First-principles data

Calculations on the reaction O-H* + O-InMe2* → (O)2InMe* + CH4 (later ligand exchange; following O-H* + InMe3 → O-InMe2* + CH4; the grafted In is bonded to one O of the surface) on amorphous SiO2 with 4.1 OH/nm² (1.45 nm² cell) with r²SCAN+rVV10 (remark: not checked against measurements; includes a rearrangement after desorption; one patch of a glass that a learned potential made) yield a desorption energy of the gaseous product of -0.11 eV.